Calculated properties

r²SCAN predicts that a free-standing 0.72 nm thick (110) film of ScAl in Pm-3m (3 atomic layers) has a N(E_F) of 0.931 states/(eV atom). r2SCAN on PBEsol geometries gives sulfur atoms randomly occupying aluminum lattice sites in scandium trialuminide in Pm-3m (2.9 per 100 lattice sites, or 4% of the Al sites) a N(E_F) of 0.33 states/(eV atom).